With rev-vdW-DF2, we obtain for the reaction Sc(cyclo[CCHCHCHCH])CpCl* → ScCpCl* + cyclo[CCHCHCHCH]* on Sc/Si-terminated ScSi(010) (axes c < a < b) (remark: the saddle has no imaginary mode on a rigid slab; DFT didn't follow the whole path) a scandium-carbon distance in the activated complex (bond being broken) of 3.30 Å, a net QTAIM charge on the adsorbate in the transition state of -1.33 e and a zero-point energy contribution to the forward activation barrier of -0.03 eV.